First-principles data

r2SCAN meta-GGA gives amorphous Sc0.7Er0.3O1.5 on GaN (remark: a learned potential made the glass) a dielectric layer mass density of 5.407 g cm⁻³ and an insulator's high-frequency relative permittivity ε∞ of 4.050. r2SCAN meta-GGA predicts that the a-Ba0.7Ta0.3O1.45/Si3Ge interface (remark: a learned potential made the glass; this method failed its lab check) has a dielectric layer mass density of 5.620 g cm⁻³ and an insulator's high-frequency relative permittivity ε∞ of 3.213. r2SCAN meta-GGA gives the a-Ti0.8Zr0.2O2/GaAs interface (remark: a learned potential made the glass; this method failed its lab check) a dielectric layer mass density of 3.674 g cm⁻³ and an insulator's high-frequency relative permittivity ε∞ of 4.590. r2SCAN meta-GGA predicts that amorphous Al0.9Er0.1O1.5 on InAlAs2 (remark: a learned potential made the glass; this method failed its lab check) has a dielectric layer mass density of 3.736 g cm⁻³ and an insulator's high-frequency relative permittivity ε∞ of 2.818. r2SCAN meta-GGA gives the a-Ti0.8Hf0.2O2/WSe2 monolayer interface (remark: a learned potential made the glass; this method failed its lab check) a dielectric layer mass density of 4.379 g cm⁻³ and an insulator's high-frequency relative permittivity ε∞ of 4.513. r2SCAN meta-GGA gives the a-Nb0.6Si0.4O2.3/Ge interface (remark: a learned potential made the glass; this method failed its lab check) a dielectric layer mass density of 3.179 g cm⁻³ and an insulator's high-frequency relative permittivity ε∞ of 3.194. r2SCAN meta-GGA predicts that the a-Ti0.8Y0.2O1.9/Si interface (remark: a learned potential made the glass; this method failed its lab check) has a dielectric layer mass density of 3.843 g cm⁻³ and an insulator's high-frequency relative permittivity ε∞ of 4.634. r2SCAN meta-GGA gives the a-Nb0.6Zr0.4O2.3/4H-SiC interface (remark: a learned potential made the glass) a dielectric layer mass density of 4.204 g cm⁻³ and an insulator's high-frequency relative permittivity ε∞ of 4.158. r2SCAN meta-GGA gives amorphous Sc2O3 on GaP (remark: a learned potential made the glass; this method failed its lab check) a dielectric layer mass density of 3.718 g cm⁻³ and an insulator's high-frequency relative permittivity ε∞ of 4.258. r2SCAN meta-GGA predicts that the a-Sc0.7Mg0.3O1.35/WS2 monolayer interface (remark: a learned potential made the glass; this method failed its lab check) has a dielectric layer mass density of 3.499 g cm⁻³ and an insulator's high-frequency relative permittivity ε∞ of 3.841. r2SCAN meta-GGA predicts that amorphous Al2Ba2O5 on 4H-SiC (remark: a learned potential made the glass) has a dielectric layer mass density of 4.263 g cm⁻³ and an insulator's high-frequency relative permittivity ε∞ of 2.956. r2SCAN meta-GGA gives the a-Sc0.7Tb0.3O1.5/SiGe interface (remark: a learned potential made the glass; this method failed its lab check) a dielectric layer mass density of 5.098 g cm⁻³ and an insulator's high-frequency relative permittivity ε∞ of 4.045. r2SCAN meta-GGA predicts that amorphous Ti0.8Nd0.2O1.9 on GaN (remark: a learned potential made the glass) has a dielectric layer mass density of 4.117 g cm⁻³ and an insulator's high-frequency relative permittivity ε∞ of 4.472. r2SCAN meta-GGA predicts that the a-Ti0.8Si0.2O2/4H-SiC interface (remark: a learned potential made the glass) has a dielectric layer mass density of 2.712 g cm⁻³ and an insulator's high-frequency relative permittivity ε∞ of 3.551. r2SCAN meta-GGA predicts that the a-Sr0.8Al0.2O1.1/4H-SiC interface (remark: a learned potential made the glass) has a dielectric layer mass density of 4.175 g cm⁻³ and an insulator's high-frequency relative permittivity ε∞ of 3.142. r2SCAN meta-GGA gives the a-LaNbO4/Si interface (remark: a learned potential made the glass; this method failed its lab check) a dielectric layer mass density of 5.164 g cm⁻³ and an insulator's high-frequency relative permittivity ε∞ of 4.076. r2SCAN meta-GGA predicts that the a-AlO1.29N0.14/GaAs interface (remark: a learned potential made the glass; this method failed its lab check) has a dielectric layer mass density of 3.122 g cm⁻³ and an insulator's high-frequency relative permittivity ε∞ of 2.936. r2SCAN meta-GGA gives the a-Al0.8Sc0.2O1.5/WSe2 monolayer interface (remark: a learned potential made the glass; this method failed its lab check) a dielectric layer mass density of 3.161 g cm⁻³ and an insulator's high-frequency relative permittivity ε∞ of 3.013. r2SCAN meta-GGA gives the a-Sc0.8Y0.2O1.5/MoS2 monolayer interface (remark: a learned potential made the glass; this method failed its lab check) a dielectric layer mass density of 3.964 g cm⁻³ and an insulator's high-frequency relative permittivity ε∞ of 4.059. r2SCAN meta-GGA gives the a-Al0.7Mg0.3O1.35/GaN interface (remark: a learned potential made the glass) a dielectric layer mass density of 2.900 g cm⁻³ and an insulator's high-frequency relative permittivity ε∞ of 2.679. r2SCAN meta-GGA gives the a-Ti0.9Ta0.1O1.76N0.2/4H-SiC interface (remark: a learned potential made the glass) a dielectric layer mass density of 4.019 g cm⁻³ and an insulator's high-frequency relative permittivity ε∞ of 5.151.